Computed values

PBEsol on r2SCAN+rVV10 geometries run on isolated slab with 6 metal-atom layers built from bulk P21/c Hf0.5Zr0.5O2 in the (001) orientation, Hf and Zr in alternate planes, 2×1 cell, bare, doped with 1 Ta for Hf and 1 N for O per 53 Å² cell, dopants in the second cation layer at the face with the lower vacuum level before doping (remark: not checked against measurements) finished: E_sol relative to monoclinic TaON (taken up) and monoclinic HfO2 (given off) = 0.436 eV per Ta, doping-induced shift in the vacuum-level offset (high-E_vac side minus low-E_vac side, as assigned before doping) = 0.21 eV